formula; case; method; remark; result
hydroxylated α-Al2O3(0001), with 5.1 terminal OH and 5.1 bridging OH per nm²; reaction O-H* + WF6 → O-WF5* + HF (first ligand exchange), 1.37 nm² cell; transition-state theory on HSE06-D3(BJ)//r2SCAN+rVV10; "r2SCAN+rVV10 missed its lab check on barriers; a lower path may exist"; "log_10 k(300 °C) for barrier crossing by the adsorbed reactant (k in s⁻¹) 6.6; log_10 k(400 °C) for barrier crossing by the adsorbed reactant (k in s⁻¹) 7.6"
α-cristobalite SiO2(101) with single silanols (one OH per surface Si) at 4.9 per nm²; "reaction O-WCl4* + H2O + H2O → O-WCl3(OH)* + HCl + H2O (co-reactant's ligand exchange; following O-H* + WCl5 → O-WCl4* + HCl; the grafted W is bonded to one O and one OH of the surface), surface cell area 1.63 nm²"; transition-state theory on rev-vdW-DF2//r2SCAN+rVV10; "r2SCAN+rVV10 missed its lab check on barriers; a higher saddle may lie on the way; a lower path may exist; the products lie above the transition state; the saddle may be that of another motion"; "base-10 logarithm of the rate constant (s⁻¹) at 100 °C, with the adsorbed state as the initial state -1.5; base-10 logarithm of the rate constant (s⁻¹) at 200 °C, with the adsorbed state as the initial state 2.0; base-10 logarithm of the rate constant (s⁻¹) at 300 °C, with the adsorbed state as the initial state 4.3; base-10 logarithm of the rate constant (s⁻¹) at 400 °C, with the adsorbed state as the initial state 6.0"
clean Si(001)-(2×1) apart from the reaction site; "reaction SiH2Cl* → SiH2* + Cl* (decomposition of an adsorbed fragment; the group's Cl moves to a surface Si atom that is three or more bonds from its site, and its Si atom bonds to a surface Si atom that is two bonds from its site) at the two atoms of one dimer (Si-SiH2Cl and Ge-Cl), surface cell area 2.36 nm²"; transition-state theory on r2SCAN+rVV10; "this method missed its lab check on barriers; a state with two lone dangling bonds may have a lower, spin-polarized form; the reference surface relaxed to a lower form"; log k (base 10, s⁻¹), 400 °C 7.6
clean InN(0001) surface with indium adatoms in a (2×2) arrangement; "reaction C3H8(g) → CH(CH3)2* + H* (dissociative adsorption; CH(CH3)2 goes to the In adatom and H to the In rest atom) at an adatom and the nearest rest atom (bare In and bare In), surface cell area 1.30 nm²"; transition-state theory on rev-vdW-DF2//r2SCAN+rVV10; "r2SCAN+rVV10 missed its lab check on barriers; its electronic state is in doubt; the path was followed in a higher electronic state; the surface has already gained unpaired spins"; "base-10 logarithm of the rate constant (s⁻¹) at 400 °C, with the adsorbed state as the initial state 0.3; base-10 logarithm of the rate constant (s⁻¹) at 550 °C, with the adsorbed state as the initial state 2.4; base-10 logarithm of the rate constant (s⁻¹) at 700 °C, with the adsorbed state as the initial state 3.9"
β-Si3N4(0001) with 6.0 NH2 and 6.0 NH per nm²; "reaction Si-N-H* + WF6 → Si-N-WF5* + HF (next cycle's ligand exchange; following N-H* + SiCl4 → N-SiCl3* + HCl and then N-SiCl3* + NH3 → N-SiCl2(NH2)* + HCl and then N-SiCl2(NH2)* + NH3 → N-SiCl(NH2)2* + HCl and then N-SiCl(NH2)2* + NH3 → N-Si(NH2)3* + HCl; the grafted Si is bonded to one NH of the surface), 1.50 nm² cell"; transition-state theory on HSE06-D3(BJ)//r2SCAN+rVV10; r2SCAN+rVV10 missed its lab check on barriers; "log_10 k(300 °C) for barrier crossing by the adsorbed reactant (k in s⁻¹) 4.5; log_10 k(400 °C) for barrier crossing by the adsorbed reactant (k in s⁻¹) 5.8"
hydrogen-terminated germanium (111) with one Ge-H bond per top-layer atom; "etch step (*Ge)GeF3 + HF(g) + HF(g) → *GeH + GeF4(g) + HF(g) (HF breaking the last Ge-Ge back bond, with a second HF as the proton's relay; once the site has reacted with 2 HF), 1.25 nm² supercell"; transition-state theory on r2SCAN+rVV10; "this method missed its lab check on barriers; other bonds change too; the products lie above the transition state"; "log10 of the forward rate constant (s⁻¹) at 25 °C, starting from the adsorbed reactant -20.4; log10 of the forward rate constant (s⁻¹) at 250 °C, starting from the adsorbed reactant -6.9; log10 of the forward rate constant (s⁻¹) at 600 °C, starting from the adsorbed reactant 0.3"
otherwise H-covered diamond(110) surface; "reaction NH2* → NH* + H* (decomposition of an adsorbed fragment; the group's H moves to a surface C atom that is bonded to its site) at two bonded surface atoms (C-NH2 and bare C), 1.07 nm² surface cell"; transition-state theory on rev-vdW-DF2//r2SCAN+rVV10; r2SCAN+rVV10 missed its lab check on barriers; "log10 of the first-order rate constant for barrier crossing in 1/s at 700 °C 5.7; log10 of the first-order rate constant for barrier crossing in 1/s at 900 °C 6.9; log10 of the first-order rate constant for barrier crossing in 1/s at 1100 °C 7.8"
a-AlF3; ligand transfer F* + AlH(CH3)2 → H* + AlF(CH3)2, which hands H to a top Al atom (originally bonded to 5 F), surface unit cell of 1.39 nm²; transition-state theory on ωB97M-V//r2SCAN+rVV10; "r2SCAN+rVV10 missed its lab check on barriers; a higher saddle may lie on the way; one site of one small amorphous model; the barrier may be largely the molecule's release from another site; the products lie above the transition state"; "base-10 logarithm of the forward rate constant in s⁻¹ at 150 °C, with the adsorbed state as the initial state 3.0; base-10 logarithm of the forward rate constant in s⁻¹ at 250 °C, with the adsorbed state as the initial state 4.9; base-10 logarithm of the forward rate constant in s⁻¹ at 350 °C, with the adsorbed state as the initial state 6.2"